Computed values

With BEEF-vdW, we obtain for TiBe12 (I4/mmm) a magnetic moment per atom of 0.00 μB/atom.
Calculations on Ti2Na2Sb2O (I4/mmm) with MS2 (remark: in its own antiferromagnetic order) yield a magnetic moment per atom of 0.00 μB/atom.
With optB88-vdW, we obtain for CdI2-type titanium dichloride (remark: in its own antiferromagnetic order) a magnetic moment per atom of 0.00 μB/atom.
With PBEsol, we obtain for Pt2B (P63/mmc) a magnetic moment per atom of 0.00 μB/atom.
Calculations on Ga4Mn (Im-3m) with HSE06 (remark: in its own antiferromagnetic order) yield a magnetic moment per atom of 0.00 μB/atom.
With rev-vdW-DF2, we obtain for copper cobalt tin sulfide (I-42m) (remark: in its own antiferromagnetic order) a magnetic moment per atom of 0.00 μB/atom.
Calculations on perovskite rubidium cobalt fluoride with PBE+U (remark: in its own antiferromagnetic order) yield a magnetic moment per atom of 0.00 μB/atom.
Calculations on NiSO4·H2O (C2/c) with vdW-DF-cx (remark: in its own antiferromagnetic order) yield a magnetic moment per atom of 0.00 μB/atom.
With HSE06+D3, we obtain for Mn3B4 (Immm) a magnetic moment per atom of 1.15 μB/atom.
With rVV10, we obtain for HgGdCsSe3 (Cmcm) (remark: in its own antiferromagnetic order) a magnetic moment per atom of 0.00 μB/atom.
Calculations on gadolinium iron borate (R32) with vdW-DF3-opt2 (remark: in its own antiferromagnetic order) yield a magnetic moment per atom of 0.00 μB/atom.
Calculations on Cr2K3P3S12 (P21/c) with r2SCANh (remark: in its own antiferromagnetic order) yield a magnetic moment per atom of 0.00 μB/atom.
With PBE0, we obtain for TaYbBa2O6 (Fm-3m) a magnetic moment per atom of 0.10 μB/atom.
Calculations on double perovskite cesium sodium iron chloride (Fm-3m) with revTPSS (remark: in its own antiferromagnetic order) yield a magnetic moment per atom of 0.00 μB/atom.
Calculations on manganese phosphorus triselenide (R-3) with r2SCANh (remark: in its own antiferromagnetic order) yield a magnetic moment per atom of 0.00 μB/atom.
Calculations on beta-iron(II) selenide (P4/nmm) with B3LYP (remark: in its own antiferromagnetic order) yield a magnetic moment per atom of 0.00 μB/atom.